First-principles data

Formula	System	Functional	Remark	Solute energy relative to that at its most favourable site in bulk Mo (negative values indicate a segregation tendency) [eV]
asymmetric Σ17 GB (1 -5 5)∥(-7 -1 1) in bcc Mo, θ = 61.9°, with O on an interstitial site	60 sites prescreened with a machine-learned potential, this one at rank 26 from the most stable, 0.71 solute atoms per square nanometre	DFT-PBEsol	not checked against measurements	-1.81